r2SCAN gives In2Al3As4Sb (Imm2) a G_VRH of 35.33 GPa, a Young's modulus (Voigt–Reuss–Hill average) of 89.53 GPa, a VRH Poisson's ratio of 0.267, a theoretical Vickers hardness (H_v, empirical model) of 5.335 GPa and a polycrystalline longitudinal elastic wave velocity v_l of 4.902 km s⁻¹.
GFN1-xTB (tight binding) predicts that rhombohedral Pb₃MgSe₄ (R3̄m) has a G_VRH of 31.22 GPa, a Young's modulus (Voigt–Reuss–Hill average) of 82.99 GPa, a single-crystal elastic constant C11 of 113.7 GPa, a single-crystal elastic constant C12 of 57.92 GPa, a single-crystal elastic constant C13 of 68.45 GPa and a single-crystal elastic constant C33 of 113.0 GPa.
PET-OMAD-S (machine-learned potential) gives tetragonal Zr₄MoN₄ (I4/m) a G_VRH of 116.8 GPa, a Young's modulus (Voigt–Reuss–Hill average) of 297.3 GPa, a single-crystal elastic constant C11 of 377.2 GPa, a single-crystal elastic constant C12 of 185.1 GPa, a single-crystal elastic constant C13 of 87.29 GPa and a single-crystal elastic constant C33 of 484.4 GPa.
SevenNet-0 (machine-learned potential) predicts that hexagonal MnWP₂ (P6₃/mmc) has a G_VRH of 34.88 GPa, a Young's modulus (Voigt–Reuss–Hill average) of 98.25 GPa, a single-crystal elastic constant C11 of 162.3 GPa, a single-crystal elastic constant C12 of 152.6 GPa, a single-crystal elastic constant C13 of 197.4 GPa and a single-crystal elastic constant C33 of 445.6 GPa.